First-principles data

With r²SCAN, we obtain for MgPdPt4As (space group No. 123) an interband ε_2 at 3 eV of 14 and an interband ε_2 at 5 eV of 6.2. With r²SCAN, we obtain for MnIrP (space group No. 62) a magnetisation μ_0M of 1.01 T and a spin polarisation at the Fermi level of -2 %. Calculations on Ni2AuIn (space group No. 123) with r²SCAN yield a σ_abs/V for a small spherical nanoparticle in water at λ = 400–700 nm of 18 μm²/μm³ and a σ_abs/V for a small spherical nanoparticle in water at λ = 700–1350 nm of 4.3 μm²/μm³. With r²SCAN, we obtain for Ba3LaO4 (space group No. 12) an elastic stiffness C11 of 134 GPa, an elastic stiffness C12 of 59.0 GPa, an elastic stiffness C13 of 53.5 GPa, an elastic stiffness C22 of 146 GPa, an elastic stiffness C23 of 52.4 GPa and an elastic stiffness C33 of 143 GPa.